Computed values

With r²SCAN+rVV10, we obtain for a surface Si atom (bonded to 4 Ni and Si, and to Si of the adsorbate; 0.1 Å above the adsorbate-free surface's top heavy atom) beside reacted SiMe2Cl2 (split into C2H6ClSi (on Ni and Si) and Cl (on Si)) on bare NiSi(010), in the setting Pnma, whose b is the shortest axis (coverage 0.89 per nm²) (remark: the thin slab distorts; the surface is metastable, as it has a lower form; other products may be lower) a minimum Si–Ni bond length of 2.34 angstrom, a maximum bond distance r_max(Si–Ni) of 2.45 angstrom, a d(Si–Si) of 2.46 angstrom and a surface–adsorbate Si–Si bond distance of 2.34 angstrom.